First-principles data

crystal, space group, case, functional, result, experiment
Li2BaPd2, I4/mmm, (103) surface, DFT (r2SCAN), surface energy 0.7 J/m2, -
LaAgTiO4, P4/nmm, -, DFT (r2SCAN), density 6.37 g/cm³; cohesive energy 6.07 eV/atom, -
Ca2PdAu, Fm-3m, (331) surface, DFT (r2SCAN), surface energy 0.8 J/m2, -
"Si: the Si(001) surface with 1 As, 2 B and 2 H added, structure 6d59a7", -, -, our DFT code (PBEsol), energy from the start -3.85 eV, -
Si-doped Al36Ga10B2N48 under −1% strain, -, -, HSE (32% exact exchange), energy over the unstrained binaries 92 meV per cation, -
CdCl2-type cadmium bromide, -, -, hybrid DFT (HSE06), calculated least direct gap 4.21 eV, band gap = 4.5 eV
BaSc4Au3Sn, P4/nmm, (001) surface, DFT (r2SCAN), work function 1.7 eV, -
K3Cu3As2, R-3m, -, hybrid DFT (HSE06), calculated least direct gap 2.06 eV, -
YNiSb, F-43m, "(210) surface, no spin", DFT (r2SCAN), surface energy 1.4 J/m2, -
NaBaH3, R-3c, -, DFT (r2SCAN), volume 16 Å³/atom, -
Mg3Zr, I-43m, -, DFT (r2SCAN), magnetic moment 0.0 μB/atom, -
Ga26In10N36:Sr (20 nm thick), -, -, VASP (PBE+U), level above the valence edge 0.7844 eV; barrier to electron capture 0.556 eV; log10 of the SRH lifetime -3.71 s, -
GdNiSb, F-43m, -, DFT (r2SCAN), formation energy -0.9 eV/atom, -
Cs2PdPt2S4, Fmmm, (001) surface, r2SCAN+rVV10, ionization potential 3.5 eV, -
Cs2LiScCl6, P-3m1, -, r2SCAN+rVV10, hole self-trapping energy 0.78 eV; depth of the self-trapped hole's level 2.56 eV, -
Sc4MgNi2Pd2, I4/mmm, -, DFT (r2SCAN), formation energy -0.6 eV/atom, -